SiO$_{2}$ film on (11$\bar{2}$0)-oriented 4H-SiC, C atom (bonded to 1 C at 1.31 Å and 2 Si at 1.83 to 1.84 Å; bonded to the added C; 6.4 Å into the 4H-SiC from the interface) at interstitial C (charge +1; spin moment 1 μB; 7.3 Å into the 4H-SiC from the interface) in a stack
functional: r2SCAN ΔSCF on HSE06 geometries
remark: atoms' shifts narrowly missed their lab check; one small model of the interface; the mean of any spin-split line
C 1s core-level shift relative to the same atom in the defect-free structure: 0.82 eV

hydroxylated (001) surface of monoclinic HfO$_{2}$ with 7.6 bridging OH groups per nm², band of the rock of CH3 bonded to Si (mixed with the antisymmetric Si-C stretch of CH3 bonded to Si; the 2nd highest in wavenumber of 3 such; 2 modes per cell) at the reacting site after the step O-H* + SiMe3(NMe2) → O-SiMe3* + HNMe2, slab model with a cell area of 1.1 nm²
functional: r2SCAN+rVV10
remark: such values missed their lab check in r2SCAN+rVV10; the product may have lower forms
minimum harmonic wavenumber among the band's modes: 748 cm⁻¹
upper end of the band's harmonic frequency range: 765 cm⁻¹
harmonic frequency (E ⊥ surface): 753 cm⁻¹
harmonic wavenumber for an electric field parallel to the surface: 763 cm⁻¹

GB diffusion of Co in bcc Nb (along the Σ5(210)[001] STGB)
functional: RPBE
remark: the same calculation in r2SCAN missed its lab check
E$_{seg}$ relative to the most stable bulk Nb site (negative = bound): -0.72 eV

single Cl-for-O substitution in an amorphous InGaZnO$_{4}$ model obtained by cooling at 270 K ps⁻¹, O site originally coordinated by Ga (1.82 Å) and two In (2.14 and 2.32 Å)
functional: HSE06 hybrid DFT
remark: a learned potential made the glass; not checked against measurements; one site in one model; includes a lasting rearrangement of the glass
ΔE for filling V_O with ½Cl$_{2}$ (q = 0 → +1, E$_{F}$ = E$_{CBM}$, negative if favorable): -1.63 eV
ΔE for filling V_O with ½Cl$_{2}$ (q = +2 → +1, E$_{F}$ = E$_{CBM}$, negative if favorable): -1.53 eV